First-principles data

compound	space group	theory	result
triclinic Cs4Ga2Se5	P-1	r²SCAN+rVV10	E_f -1.26 eV/atom
tetragonal NaAg2LuF8	I422	HSE06 hybrid DFT	calculated electronic band gap 3.19 eV